r²SCAN gives an O interstitial defect adjacent to a N interstitial defect (O_i–N_i) in 4H-carborundum [P6_3mc] (4H polytype, charge -1, Cs symmetry, local vibrational mode: the 5th highest of 5, in a phonon gap) (remark: its lab check passed, but had no case like this) a harmonic frequency of 689 cm⁻¹, a harmonic vibrational frequency with the defect's ¹⁴N replaced by ¹⁵N of 687 cm⁻¹ and a harmonic frequency ω with the defect oxygen atom labeled as ¹⁸O instead of ¹⁶O of 687 cm⁻¹. r2SCAN+rVV10 gives Hf(MeCp)2Me(OMe) adsorbed on bare Ru(0001) (coverage 0.63 per nm², intact) (remark: partly dissociated, with a bond stretched by over 18%; at best metastable, as a reacted form is lower in r2SCAN+rVV10) an adsorption-induced deformation energy of the surface of 0.16 eV, an energy cost of distorting the adsorbate from its free geometry to its adsorbed geometry of 1.74 eV, an adsorbate-slab interaction energy, excluding deformation energies of -4.12 eV and an E_ads,nl (nonlocal dispersion part of the adsorption energy) of -1.13 eV.